{"formula": "Si(100)-(2×1), with one H on each dimer atom", "case": "reaction Si-H* + SiH4 → Si-SiH3* + H2 (ligand exchange on a hydrogen-ended surface), 1.18 nm² cell", "xc": "HSE06-D3(BJ)//r2SCAN+rVV10 with a ωB97M-V cluster correction", "remark": "not checked against measurements", "E_act (adsorbed reactants → TS) [eV]": 2.85, "ETS relative to the separated reactants [eV]": 2.58, "ΔE‡_rev (adsorbed products → TS) [eV]": 2.73, "overall Ea (max. rise from any state to a later state, incl. desorption) [eV]": 2.85}